ordered Ti3Te0.5Se1.5 (No. 38) | LDA (remark: doubtful: it includes the strain energy of another functional's geometry) | enthalpy of mixing ΔH_mix from the I4/mmm end members Ti3Te2 and Ti3Se2 5.976 meV per atom